Compound  Symmetry  System  Method  Remark  Highest optical phonon frequency at Γ [cm-1]
ordered Mg0.5Zn0.5S  P3m1  pressurized to 8 GPa  GGA-PBEsol  without LO-TO splitting  417
NbTaMo4  Cmm2  -  r²SCAN  without LO-TO splitting  255
TiPtCu2  P4/mmm  same cell size and shape as HfPtCu2  HSE06  without LO-TO splitting  224
phosphorus pentafluoride (PF5)  P63/mmc  pressurized to 1 GPa  PET-MAD-S 1.6+D3(BJ) (machine-learned potential)  without LO-TO splitting  999
RuCuAl2  Fm-3m  -  GGA-PBEsol  without LO-TO splitting  326
LuH2I  R-3m  -  optB88-vdW  without LO-TO splitting  1204
La2SeO5  Aem2  -  r²SCAN  without LO-TO splitting  818
β-AuSe  C2/m  +1.5% uniaxial strain along [001]  optB88-vdW  without LO-TO splitting  208
Al8As7Sb  P-4m2  -  GFN1-xTB (tight binding)  without LO-TO splitting  358
ordered Ba0.5Ca0.5O  P63/mmc  -  MACE-MPA-0+D3(BJ) (machine-learned potential)  without LO-TO splitting  452
HfPtCuIn  F-43m  -  PET-OMat-S (machine-learned potential)  without LO-TO splitting  148
HfNbSn  I4/mmm  -  PET-MAD-S 1.6 (machine-learned potential)  without LO-TO splitting  223
CrAg8  I4/mmm  -  GGA-PBEsol  without LO-TO splitting  186
ZrPt  Pmma  on the lattice of TiPt  HSE06  without LO-TO splitting  270
CaHfN2  R-3m  -  PET-MAD-S 1.6 (machine-learned potential)  without LO-TO splitting  636
AgGaCl3Br  P1  uniaxial [100] strain of -2%  HISS  without LO-TO splitting  374